orthorhombic AlFeMn in Pnma, #62, ion: Mn, by: vacancy, directions: 1 by r²SCAN (on a learned potential's structures, which DFT didn't relax again where its forces were small, with any size correction from that potential's own relaxations) => activation energy for manganese migration by the vacancy mechanism along the most favourable path 1.17 eV